| compound | space group | system | method | remark | result |
|---|---|---|---|---|---|
| gaseous CuH(acac)⁻ | - | anion of: (acetylacetonato)hydridocopper | ωB97M-V//ωB97X-D3(BJ) | - | ground-state spin multiplicity 1 |
| Pca21-phase HfO₂ doped with 6.25% Al and 3.12% Ti (cation-site basis) and containing 1.56% compensating O vacancies (O-site basis) | - | stress-free, one quasi-random Hf29Al2TiO63 cell, single domain, axis 1 the long one and 3 along the polarization as counted from fluorite | HSE06 hybrid DFT | not checked against measurements | piezoelectric constant d33,f of a clamped film (along c) -4.05 pm/V |
| reaction CN* → C* + N* on Si/Ti-terminated C54-TiSi2(131) (axes a < b < c) | - | - | r2SCAN+rVV10//rev-vdW-DF2 | the same calculation in rev-vdW-DF2 missed its lab check | activation barrier from the adsorbed reactant 1.42 eV |
| dissociative electron attachment to gas-phase Ag(OH) giving OH⁻ and Ag | - | - | ωB97M-V//ωB97X-D3(BJ) | not checked against measurements | thermochemical threshold energy at 0 K 0.74 eV |
| amorphous Mo80C20 | - | melt-quenched | r2SCAN on PBEsol geometries | a learned potential made the glass | density of states at the Fermi level 0.63 states/(eV atom) |
| InGaZnO4 | P2/m | Ir on Ga's site, with its cations ordered, net spin 1 μB at charge +1 and 2 μB at charge 0 | HISS | such barriers missed their lab check, and real ones can be far lower | classical capture barrier from the configuration-coordinate curves (electron capture at charge +1) 0.00 eV; Marcus capture barrier (electron capture at charge +1) 0.00 eV; classical capture barrier from the configuration-coordinate curves (hole capture at charge 0) 0.40 eV; Marcus capture barrier (hole capture at charge 0) 0.32 eV |
| amorphous gallium zinc oxide with an atomic Ga:Zn ratio of 5:1 | - | O atom (bonded to 3 Ga and 1 Zn; 3.06 Å from the defect) at an O vacancy holding one H (charge -1; as H on metal; the missing O was bonded to 2 Ga and 2 Zn; nearest metals Ga at 1.4 Å, Ga at 1.7 Å, Ga at 2.1 Å, Ga at 3.0 Å and Ga at 3.6 Å) | HSE06 on r2SCAN geometries | such values missed their lab check; a learned potential made the glass; metals trap two of the electrons, and in HSE06 such forms are almost never as stable as charge +1 | quadrupole coupling C_Q of ¹⁷O -2.03 MHz |
| gaseous Ru2(C5H4Me)2(CO)4 | - | from the crystal with space group P21/c, 2 formula units per primitive cell | rev-vdW-DF2 | - | dipole moment 0.00 D; mean Ru-C bond length 2.172 Å; mean bridged Ru-Ru distance 2.736 Å |